## one Ne atom on free-standing graphene with a divacancy whose 4 rim atoms each carry one H, at the transition state for passing through
r2SCAN+rVV10 results
aperture widening (mean in-plane retreat of the nearest H atoms from the guest): 0.23 Å
maximum displacement of the membrane atoms: 0.60 Å
ΔE$_{def}$ of the membrane: 1.51 eV
net spin magnetisation: 0.00 Bohr magnetons